First-principles data

Crystal; Space group; Theory; Result
In3Zn3Zr2; No. 47; r²SCAN; "minimum Zn–In interatomic distance 2.91 angstrom; Zn–Zn nearest-neighbor distance 2.92 angstrom; minimum Zr–Zn interatomic distance 2.97 angstrom; In–In nearest-neighbor distance 3.00 angstrom"
FrKH4; P1; r²SCAN; "H–H nearest-neighbor distance 0.76 angstrom; minimum K–H interatomic distance 2.61 angstrom; minimum Fr–H interatomic distance 3.10 angstrom"